Simulation summary

formula & symmetry & theory & unscreened Drude plasma energy [eV] & smallest principal Drude plasma energy ħω_p [eV] & energy of the lowest plasmon mode [eV] & negative of the ratio of the real to the imaginary part of the permittivity at 633 nm & absorptance averaged over the solar spectrum in the opaque limit [%] & T_lum (film thickness 10 nm) [%] \\
\hline
PdIr3Sr2Sb4 & P-4m2 & r2SCAN meta-GGA & 3.90 & 2.52 & 15.09 & 0.53 & 43 & 46 \\